| Compound | Space group | Functional | Result |
|---|---|---|---|
| SrBaO2 | #123 | PBE | density 5.368 g/cm³; mean distance to the nearest neighbour 2.706 Å; mean distance from Ba to its 6 nearest neighbours 2.709 Å; mean distance from Sr to its 6 nearest neighbours 2.709 Å |
| KCs3 | #225 | r2SCAN | density 1.686 g/cm³; mean distance to the nearest neighbour 5.193 Å; lattice constant a 11.99 Å; mean distance from Cs to its 8 nearest neighbours 5.193 Å; mean distance from K to its 8 nearest neighbours 5.193 Å |
| ZnCdO2 | #6 | PBE | density 7.261 g/cm³; mean distance to the nearest neighbour 2.196 Å; lattice constant a 5.668 Å; lattice constant b 3.196 Å; lattice constant c 7.944 Å; β of the conventional cell 90.54 ° |
| GeCSi8 | #1 | PBE | density 2.803 g/cm³; mean distance to the nearest neighbour 2.167 Å; lattice constant a 6.470 Å; lattice constant b 7.486 Å; lattice constant c 8.302 Å; mean distance from Ge to its 4 nearest neighbours 2.383 Å |
| W2Ta2C3N | #42 | PBEsol | density 15.21 g/cm³; mean distance to the nearest neighbour 2.195 Å; lattice constant a 5.691 Å; lattice constant b 5.879 Å; lattice constant c 10.18 Å; mean distance from N to its 6 nearest neighbours 2.215 Å |
| KAgHN | R3m | PBE | density 3.882 g/cm³; mean distance to the nearest neighbour 1.769 Å; mean distance from K to its nearest neighbour 2.577 Å; mean distance from Ag to its nearest neighbour 2.421 Å |
| BeGeAsP | #24 | PBEsol | density 4.205 g/cm³; mean distance to the nearest neighbour 2.234 Å; lattice constant a 5.273 Å; lattice constant b 5.289 Å; lattice constant c 10.62 Å; mean distance from Be to its 4 nearest neighbours 2.204 Å |
| Ga9In3TeSe2S9 | #157 | PBE+D3(BJ) | density 4.450 g/cm³; mean distance to the nearest neighbour 2.435 Å; lattice constant a 6.459 Å; lattice constant c 15.97 Å; mean distance from Se to its 3 nearest neighbours 2.445 Å; mean distance from Te to its 3 nearest neighbours 2.624 Å |
| GaAl3N4 | #8 | PBE | density 3.928 g/cm³; mean distance to the nearest neighbour 1.910 Å; lattice constant a 11.54 Å; lattice constant b 3.152 Å; lattice constant c 5.455 Å; β of the conventional cell 118.2 ° |
| Si2SnC | #157 | PBEsol | density 4.511 g/cm³; mean distance to the nearest neighbour 2.006 Å; lattice constant a 6.255 Å; lattice constant c 6.091 Å; mean distance from C to its 4 nearest neighbours 2.018 Å |
| Hf2AlRbSO5 | #47 | PBE | density 5.844 g/cm³; mean distance to the nearest neighbour 2.110 Å; lattice constant a 4.665 Å; lattice constant b 5.900 Å; lattice constant c 6.003 Å; mean distance from O to its nearest neighbour 1.945 Å |
| Al3Ga2InPN5 | #8 | PBEsol | density 4.647 g/cm³; mean distance to the nearest neighbour 1.973 Å; lattice constant a 17.34 Å; lattice constant b 3.306 Å; lattice constant c 5.749 Å; β of the conventional cell 108.9 ° |
| ZnMnCdMg3O6 | #8 | PBEsol | density 4.373 g/cm³; mean distance to the nearest neighbour 1.992 Å; lattice constant a 17.46 Å; lattice constant b 3.321 Å; lattice constant c 5.260 Å; β of the conventional cell 90.53 ° |
| SrCaPbTiO6 | I-4 | PBEsol | density 6.231 g/cm³; mean distance to the nearest neighbour 2.078 Å; mean distance from Sr to its 8 nearest neighbours 2.689 Å; mean distance from Ca to its 8 nearest neighbours 2.606 Å |
| Be6Te5Se | Cm | LDA | density 5.151 g/cm³; mean distance to the nearest neighbour 2.325 Å; lattice constant a 6.726 Å; lattice constant b 11.65 Å; lattice constant c 6.725 Å; β of the conventional cell 109.4 ° |
| SnGeSb4Te4S4 | Cm | rev-vdW-DF2 | density 5.505 g/cm³; mean distance to the nearest neighbour 2.711 Å; lattice constant a 27.59 Å; lattice constant b 4.130 Å; lattice constant c 6.973 Å; β of the conventional cell 90.97 ° |
| Y2InSc5N8 | #6 | r2SCAN | density 5.259 g/cm³; mean distance to the nearest neighbour 2.279 Å; lattice constant a 5.687 Å; lattice constant b 3.277 Å; lattice constant c 10.83 Å; β of the conventional cell 99.96 ° |
| Ga4InAlAs6 | #8 | PBEsol | density 5.116 g/cm³; mean distance to the nearest neighbour 2.461 Å; lattice constant a 7.021 Å; lattice constant b 12.16 Å; lattice constant c 7.021 Å; β of the conventional cell 109.6 ° |
| Mo6MnFeAl4 | I4mm | PBEsol | density 7.721 g/cm³; mean distance to the nearest neighbour 2.588 Å; lattice constant a 4.375 Å; lattice constant c 17.86 Å; mean distance from Mn to its 14 nearest neighbours 2.784 Å; mean distance from Fe to its 14 nearest neighbours 2.784 Å |
| Co4FeMn3P4 | #6 | PBEsol | density 7.478 g/cm³; mean distance to the nearest neighbour 2.211 Å; lattice constant a 5.738 Å; lattice constant b 3.425 Å; lattice constant c 6.557 Å; β of the conventional cell 90.04 ° |
| In3TlS4 | #121 | r2SCAN | density 5.427 g/cm³; mean distance to the nearest neighbour 2.713 Å; lattice constant a 7.852 Å; lattice constant c 6.720 Å; mean distance from Tl to its 4 nearest neighbours 2.576 Å; mean distance from In to its 4 nearest neighbours 3.052 Å |
| Al3InO6 | #146 | PBE | density 4.974 g/cm³; mean distance to the nearest neighbour 1.912 Å; lattice constant a 5.006 Å; lattice constant c 13.46 Å; mean distance from Al to its 6 nearest neighbours 1.954 Å |
| La2YS3 | Immm | PBE | density 5.350 g/cm³; mean distance to the nearest neighbour 2.840 Å; lattice constant a 4.053 Å; lattice constant b 5.779 Å; lattice constant c 12.27 Å; mean distance from La to its 6 nearest neighbours 2.915 Å |
| Cd2RbCsBr6 | #225 | r2SCAN | density 4.536 g/cm³; mean distance to the nearest neighbour 2.993 Å; lattice constant a 11.05 Å; mean distance from Cs to its 12 nearest neighbours 3.909 Å; mean distance from Rb to its 12 nearest neighbours 3.909 Å |
| SnCdPbSe3 | #8 | PBEsol | density 7.261 g/cm³; mean distance to the nearest neighbour 2.893 Å; lattice constant a 18.23 Å; lattice constant b 4.178 Å; lattice constant c 8.337 Å; β of the conventional cell 103.5 ° |
| AlGaIn2Sb3As | #25 | LDA | density 5.420 g/cm³; mean distance to the nearest neighbour 2.605 Å; lattice constant a 4.355 Å; lattice constant b 8.762 Å; lattice constant c 6.155 Å; mean distance from Sb to its 4 nearest neighbours 2.710 Å |
| In2Co5TiN2 | #139 | PBEsol | density 8.662 g/cm³; mean distance to the nearest neighbour 2.078 Å; lattice constant a 5.462 Å; lattice constant c 7.712 Å; mean distance from Ti to its 2 nearest neighbours 1.987 Å; mean distance from Co to its 2 nearest neighbours 1.920 Å |
| ZnCdSeS | Pm | PBEsol | density 5.110 g/cm³; mean distance to the nearest neighbour 2.409 Å; lattice constant a 6.628 Å; lattice constant b 4.018 Å; lattice constant c 7.049 Å; β of the conventional cell 90.57 ° |
| Ga2InAlS6 | #146 | LDA | density 4.293 g/cm³; mean distance to the nearest neighbour 2.390 Å; lattice constant a 6.173 Å; lattice constant c 16.65 Å; mean distance from In to its 6 nearest neighbours 2.584 Å; mean distance from Al to its 6 nearest neighbours 2.394 Å |
| Cd4Zn4S4Se3Te | #6 | PBE | density 4.920 g/cm³; mean distance to the nearest neighbour 2.476 Å; lattice constant a 7.227 Å; lattice constant b 4.146 Å; lattice constant c 13.74 Å; β of the conventional cell 99.32 ° |
| InZn3Se3S | #123 | r2SCAN | density 6.127 g/cm³; mean distance to the nearest neighbour 2.667 Å; lattice constant a 5.428 Å; lattice constant c 5.334 Å; mean distance from In to its 6 nearest neighbours 2.698 Å; mean distance from Zn to its 6 nearest neighbours 2.698 Å |
| Nb2Ta2As4Sb3P | #8 | PBEsol | density 9.035 g/cm³; mean distance to the nearest neighbour 2.637 Å; lattice constant a 9.688 Å; lattice constant b 3.456 Å; lattice constant c 13.75 Å; β of the conventional cell 96.81 ° |